Computed values

Compound	Case	Method	Remark	Result
CH3CH2CH3 adsorbed on Cu(111)	-	RPBE//rev-vdW-DF2	the same calculation in rev-vdW-DF2 missed its lab check	chemisorption or physisorption energy (negative if bound) 0.23 eV; E_form using CH4 gas and H2 gas as references 1.83 eV
*MoO2Br2 → *MoO2Br + *Br on C2H5*-precovered Mo(110), 3.6 C2H5* nm⁻²	1.12 nm² cell	harmonic transition-state theory on rev-vdW-DF2	this method missed its lab check on clean surfaces' barriers; the layer rearranges into a higher form than its reference, and a lower one may exist; the barrier may be too high, as the path starts above the reactants' lowest state; the saddle has no imaginary mode on a rigid slab; may be too fast, as any rise to the separated fragments isn't counted	log10 of the forward rate constant in s⁻¹ at 200 °C 3.6; log10 of the forward rate constant in s⁻¹ at 300 °C 5.1; log10 of the forward rate constant in s⁻¹ at 400 °C 6.2
ferroelectric orthorhombic HfO2	Si–vacancy pair moving on the Hf sublattice, path: the lowest for long-range travel along one line, charge -4	r²SCAN	a rival form or path lies close; not checked against measurements	lowest principal value of the migration dipole tensor, P_saddle − ⟨P_ground⟩ with the ground state averaged over its orientations (positive when it dilates the lattice) -19.9 eV; ΔP2 (ΔP1 ≤ ΔP2 ≤ ΔP3), principal values of the saddle-point elastic dipole minus the orientation-averaged ground-state dipole, positive = expansive -9.0 eV; max. principal value of the migration dipole tensor, transition state minus orientational average of the ground state (> 0 for expansion) -4.7 eV
amorphous InGaZnO4 (cooled at 3 K/ps)	O atom (bonded to 3 In and 1 Ga at 1.95 to 2.34 Å), defect-free, quenched sample 7	LAK on r2SCAN geometries	such values missed their lab check; a learned potential made the glass	¹⁷O quadrupole coupling C_Q (eQV_zz/h) -2.58 MHz
amorphous InZnO_x (In/Zn = 1/3)	H atom (neighbours Zn at 1.69 Å (which has 3 O), Zn at 1.70 Å (3 O), In at 2.44 Å (5 O); nearest O at 2.94 and 3.05 Å) at an O vacancy holding two H (charge +2; as one H on metal and a hydroxyl; the missing O was bonded to 1 In and 3 Zn; nearest metals Zn at 1.9 Å, Zn at 1.9 Å, In at 2.4 Å, Zn at 2.5 Å and Zn at 3.0 Å)	HSE06 on r2SCAN geometries	such values missed their lab check, which had only other elements; a learned potential made the glass; the sign means little, as η is near 1	C_Q(²H) -0.045 MHz; asymmetry parameter of the nuclear quadrupole interaction 0.97
amorphous In-Ga-Zn oxide (In:Ga:Zn = 1:2:1)	O atom (bonded to 1 In, 2 Ga and 1 Zn; 3.89 Å from the defect) at interstitial H (charge -1; as a hydroxyl; nearest metals Ga at 2.3 Å, In at 2.4 Å, Ga at 2.6 Å, Zn at 2.6 Å and In at 2.6 Å)	LAK on r2SCAN geometries	such values missed their lab check; a learned potential made the glass; metals trap two of the electrons, and in HSE06 such forms are almost never as stable as charge +1; includes a lasting rearrangement of the glass	¹⁷O quadrupole coupling C_Q (eQV_zz/h) -1.70 MHz
gaseous SiOF(OH)	name: fluoro(hydroxo)oxosilicon	binary-encounter-Bethe (BEB) theory on Hartree-Fock orbitals with an ωB97M-V threshold	not checked against measurements	total electron impact ionisation cross-section at 12 eV 0.0593 Å²; total electron impact ionisation cross-section at 15 eV 0.479 Å²; total electron impact ionisation cross-section at 20 eV 1.43 Å²; total electron impact ionisation cross-section at 30 eV 3.42 Å²; total electron impact ionisation cross-section at 50 eV 5.45 Å²; total electron impact ionisation cross-section at 70 eV 6.22 Å²
gaseous La(vinyl)Cl2	name: dichloro(vinyl)lanthanum	ωB97X-D3(BJ)	-	La Hirshfeld charge 0.92 e; Hirshfeld partial charge on the CH=CH2 group -0.23 e; Hirshfeld charge q(Cl) per atom -0.35 e